{"compound": "cleavage of hydrogen from surface-bound SiH3, with SiH2 and H both staying adsorbed, on TaSi2(10-12) terminated by silicon", "method": "rev-vdW-DF2", "dTS(Si-H), breaking bond [Å]": 2.19, "magnitude of the TS imaginary frequency with the slab atoms held fixed [cm-1]": 434, "q_Bader(ads) at the TS [e]": -0.59, "zero-point energy correction to the forward activation energy [eV]": -0.10}
{"compound": "substrate-free Hf0.5Zr0.5O2 film 6 cation layers thick, cut parallel to the (100) plane of the monoclinic P21/c crystal", "system": "alternating Hf and Zr planes, in-plane lattice parameters relaxed, as-cut areas used, clean surfaces", "method": "r2SCAN+rVV10", "remark": "not checked against measurements", "mean interplanar spacing of cation planes 1 and 2 over both film surfaces, indexed from each surface inwards [Å]": 2.207, "mean interplanar spacing of cation planes 2 and 3 over both film surfaces, indexed from each surface inwards [Å]": 2.801, "mean interplanar spacing of cation planes 3 and 4 over both film surfaces, indexed from each surface inwards [Å]": 2.249}